Computed values

[HSE06-D3(BJ)//r2SCAN+rVV10 with a ωB97M-V cluster correction] H-covered Ge(111) with one adatom bound to each topmost Ge, etch step (*Ge)GeHCl2 → *GeCl + GeHCl(g) (GeHCl leaving), simulation cell of 1.25 nm² (remark: r2SCAN+rVV10 missed its lab check on barriers; a lower path may exist; the saddle may be that of another motion): forward barrier height ΔE‡ = 1.42 eV, back-reaction barrier from an intermediate = 0.45 eV, overall barrier height (greatest energy of any state above any preceding one, desorption steps included) = 1.65 eV
[rev-vdW-DF2//r2SCAN+rVV10] β-Si3N4(0001) with 6.0 surface NH2 and 6.0 surface NH species per square nanometre, reaction N-SiH2Cl* + H → N-SiH2* + HCl (ligand's removal by a hydrogen atom; following N-H* + SiH2Cl2 → N-SiH2Cl* + HCl; the grafted Si is bonded to one NH of the surface), A = 1.50 nm² per surface cell (remark: not checked against measurements; a lower path may exist): Ea from the adsorbed state = 0.54 eV, ΔE‡ measured from the infinitely separated reactants = 0.35 eV, reverse barrier height with respect to the products in their adsorbed state = 0.27 eV, overall kinetic barrier for reaction and desorption (largest cumulative climb between any state and a later one) = 0.54 eV
[HSE06-D3(BJ)//r2SCAN+rVV10 with a CCSD(T) cluster correction] α-cristobalite SiO2(101) with 4.9 Si-CH3 per nm², etch step (*O)3Si(CH3) + HF(g) → (*O)2SiF(CH3) + *OH (HF breaking the Si-O back bond), 1.63 nm² cell (remark: r2SCAN+rVV10 missed its lab check on barriers; a higher saddle may lie on the way; the saddle covers only a later part of the step): Ea (from the adsorbed state) = 1.37 eV, transition-state energy minus the sum of the isolated reactant energies = 1.00 eV
[HSE06-D3(BJ)//r2SCAN+rVV10 with a CCSD(T) cluster correction] otherwise H-covered Ge(110), reaction F* + H* → HF(g) (recombinative desorption) at two bonded surface atoms (Ge-F and Sn-H), 1.36 nm² cell (remark: r2SCAN+rVV10 missed its lab check on barriers): E_act = 2.18 eV, reverse barrier height with respect to the products in their adsorbed state = 1.21 eV
[r2SCAN+rVV10] 2×1-reconstructed Si(001) with all other surface sites terminated by H, reaction Ga(CH3)2* + H* → GaCH3* + CH4(g) (elimination from an adsorbed fragment; the group's CH3 leaves with the other site's H, and its Ga atom bonds to that site) at neighbouring atoms of two dimers in one row (Si-Ga(CH3)2 and Si-H), in-plane supercell area of 2.36 nm² (remark: not checked against measurements): barrier height ΔE‡ = 1.82 eV, back-reaction barrier from the surface-bound products = 1.57 eV
[HSE06-D3(BJ)//r2SCAN+rVV10] hydroxylated monoclinic ZrO2(-111), with 4.5 bridging OH per nm², reaction O-AlMe(OiPr)* + H2O → O-Al(OH)(OiPr)* + CH4 (co-reactant's ligand exchange; following O-H* + AlMe2(OiPr) → O-AlMe(OiPr)* + CH4; the grafted Al is bonded to two O of the surface), in-plane supercell area of 1.33 nm² (remark: r2SCAN+rVV10 missed its lab check on barriers; a higher saddle may lie on the way; the barrier may be largely the molecule's release from another site): activation energy Ea measured from the adsorbed state = 1.43 eV, energy of the activated complex with the isolated reactants taken as zero = 0.20 eV, back-reaction barrier from the surface-bound products = 1.84 eV
[rev-vdW-DF2//r2SCAN+rVV10] otherwise clean Si(001)-2×1, reaction I* + H* → HI(g) (recombinative desorption) at facing atoms of two dimer rows (Si-I and Ge-H), 2.36 nm² cell (remark: r2SCAN+rVV10 missed its lab check on barriers; a state with two lone dangling bonds may have a lower, spin-polarized form; no saddle was found): E_act = 1.88 eV
[HSE06-D3(BJ)//r2SCAN+rVV10] bare α-Al2O3(0001), etch step Br2(g) → Br (on 1 Al) + Br (on 1 O), with the surface's O-Al formed (Br2 breaking its Br-Br bond), 1.37 nm² cell (remark: not checked against measurements): Ea (from the adsorbed state) = 0.37 eV, transition-state energy minus the sum of the isolated reactant energies = -0.37 eV, backward activation energy Ea,b = 0.33 eV